DFT results

KLaHf$_2$O$_6$ (Imm2), (100) surface plane, t$_{film}$ = 8.8 Å
functional: DFT (PBEsol)
remark: doubtful: the cells may differ in a second way, such as a distortion that only some of them made, so their differences needn't come from the stated change
ionization potential: 6.01 eV

MgCd$_2$ZnS$_4$ (P3m1), Fe substituting for Zn ($\mathrm{Fe_{Zn}}$), substitution level 1/4
functional: r2SCAN meta-GGA
remark: doubtful
net spin moment of the cell: 4 μB

PtPdSi$_2$ (Pmc2$_1$), As substituting for Si ($\mathrm{As_{Si}}$) (next to 4 Pd, 2 Pt and 2 Si), (010) biaxial strain ε$_∥$ = +2.4% (ordered-cell indexing), 25% As
functional: r2SCAN meta-GGA
density of states within about 0.4 eV of the Fermi level: 0.312 states/eV per atom

InGaSSe (R3m), sheet, 1 layer
functional: r²SCAN+D4
remark: doubtful
electron affinity: 4.31 eV

GaAl$_2$P$_3$ (P3m1), (11$\bar{2}$0) surface plane, t$_{film}$ = 5.8 Å
functional: DFT (PBE)
ionization potential: 5.58 eV

Sc$_2$CO (P$\bar{6}$m2)
functional: MACE-MPA-0 (machine-learned potential)
formation energy: -1.87 eV/atom

SnGeSb$_4$Te$_2$Se$_6$, atomically thin sheet
functional: DFT (PBEsol)
formation energy: -0.21 eV/atom

Sb$_4$Se$_3$SI$_4$ (Pm)
functional: PBE+D3
volume: 33.1 Å³/atom